DFT results

| Compound | Symmetry | Case | Method | Remark | Energy of formation [eV per atom] |
|---|---|---|---|---|---|
| monoclinic HfSi<sub>2</sub>N<sub>4</sub> | Cc | - | AM05 | doubtful: it includes the strain energy of another functional's geometry | -1.15 |
| monoclinic ReMo<sub>3</sub>S<sub>5</sub>Te<sub>3</sub> | Pm | - | DFT-LDA | doubtful: it includes the strain energy of another functional's geometry | -0.59 |
| monoclinic Mo<sub>6</sub>Li<sub>2</sub>P<sub>3</sub>Cl<sub>3</sub> | Pm | - | PET-MAD-S 1.6+D3(BJ) (machine-learned potential) | - | -0.53 |
| orthorhombic In<sub>2</sub>TeSe | Pmn2<sub>1</sub> | two-dimensional structure, 1 layer | DFT-LDA | doubtful: it includes the strain energy of another functional's geometry | -0.36 |